First-principles data

| crystal | symmetry | system | method | remark | photoluminescence linewidth at 0 K for recombination of a valence-band hole with the defect in charge state -3 [eV] |
|---|---|---|---|---|---|
| monoclinic HfO₂ | P2₁/c, No. 14 | substitutional Re on the Hf site (Re_Hf), N↑ − N↓ equivalent to 1 μB at q = -2 and 0 μB at q = -3, higher-lying local minimum at q = -2 | DD-r2SCAN | one charge is never the lowest (negative U); the host also self-traps holes; such values missed their lab check | 0.49 |